Calculated properties

With PBEsol, we obtain for Sc4PSeS2 (space group Imma) (Imma order with 62% unlike pairs) a volume per atom of 18.1 Å³/atom.
With revTPSS, we obtain for ordered Sn0.4Si0.2Ge0.4 (space group R3m) (+2.4% biaxial strain in the (0001) plane) an electronic density of states near the Fermi level (within about 0.2 eV) of 0.087 states/eV per atom, an E(ε) − E(0) of 10.04 meV per atom and a half-trace of the in-plane stress tensor (compression negative) of 2.426 GPa.